Computed values

We ran DFT (r2SCAN) on an O atom (bonded to 1 In, 1 Ga and 2 Zn; 3.28 Å from the defect) at an O vacancy holding one H (charge -1; as H on metal; the missing O was bonded to 2 In and 1 Zn; nearest metals Zn at 1.7 Å, In at 1.7 Å, In at 2.3 Å, Zn at 3.2 Å and In at 3.3 Å) in low-density amorphous structure of InGaZnO4 at 5.53 grams per cubic centimetre (remark: not checked against measurements; a learned potential made the glass; metals trap two of the electrons, and in HSE06 such forms are almost never as stable as charge +1; without the cell's charged background, about 0.2 eV higher per unit of positive charge; with the core hole its sign may differ) and found that its initial-state contribution to the O 1s binding energy shift from the average over O atoms in the defect-free film is 0.45 eV and its initial-state ΔBE(O 1s) vs. the same atom without the defect is -0.24 eV.